Computed values

4H-SiC (P63mc) with Sb on 2.08% of the C sites (1.0×10²¹ cm⁻³), periodic array of neutral dopants, site beside 4 Si (hexagonal), at the undoped r2SCAN lattice, site symmetry 3m / r²SCAN (remark: not checked against measurements; another form is close in energy, and other methods may prefer it) / lattice strain along c if the cell were freed 0.790 % / lattice strain perpendicular to c if the cell were freed 0.762 % / linear lattice strain per dopant density 7.65 Å³ / calculated change in the band gap from the dopants' lattice strain alone 0.000 eV
4H-SiC (P63mc) with B on 6.25% of the C sites (3.0×10²¹ cm⁻³), periodic array of neutral dopants, site beside 4 Si (quasi-cubic), at the undoped r2SCAN lattice, site symmetry 3m / r²SCAN (remark: not checked against measurements; another form is close in energy, and other methods may prefer it) / lattice strain along c if the cell were freed 0.813 % / lattice strain perpendicular to c if the cell were freed 0.301 % / linear lattice strain per dopant density 1.56 Å³ / calculated change in the band gap from the dopants' lattice strain alone -0.025 eV
P63mc 4H-SiC with 2.08% P occupancy of the C sublattice (1.0×10²¹ cm⁻³), periodic array of neutral dopants, site beside 4 Si (hexagonal), at the undoped r2SCAN lattice, site symmetry 3m / r²SCAN (remark: not checked against measurements; another form is close in energy, and other methods may prefer it) / lattice strain along c if the cell were freed 0.440 % / lattice strain perpendicular to c if the cell were freed 0.405 % / linear lattice strain per dopant density 4.13 Å³ / calculated change in the band gap from the dopants' lattice strain alone -0.001 eV
ZnO (P63mc) with Ta on 2.78% of the Zn sites (1.2×10²¹ cm⁻³), periodic array of neutral dopants, at the undoped r2SCAN lattice, site symmetry 3m / r²SCAN (remark: not checked against measurements) / lattice strain along c if the cell were freed 2.003 % / lattice strain perpendicular to c if the cell were freed -0.057 % / linear lattice strain per dopant density 5.35 Å³ / calculated change in the band gap from the dopants' lattice strain alone -0.053 eV
P63mc 4H-SiC with 2.08% Te occupancy of the Si sublattice (1.0×10²¹ cm⁻³), periodic array of neutral dopants, site beside 4 C (hexagonal), at the undoped r2SCAN lattice, site symmetry 3m / r²SCAN (remark: not checked against measurements; another form is close in energy, and other methods may prefer it) / lattice strain along c if the cell were freed 0.073 % / lattice strain perpendicular to c if the cell were freed 0.529 % / linear lattice strain per dopant density 3.74 Å³ / calculated change in the band gap from the dopants' lattice strain alone 0.024 eV
P63mc 4H-SiC with 2.78% B occupancy of the Si sublattice (1.3×10²¹ cm⁻³), periodic array of neutral dopants, site beside 4 C (hexagonal), at the undoped r2SCAN lattice, site symmetry 3m / r²SCAN (remark: not checked against measurements; another form is close in energy, and other methods may prefer it) / lattice strain along c if the cell were freed -0.229 % / lattice strain perpendicular to c if the cell were freed -0.305 % / linear lattice strain per dopant density -2.08 Å³ / calculated change in the band gap from the dopants' lattice strain alone -0.004 eV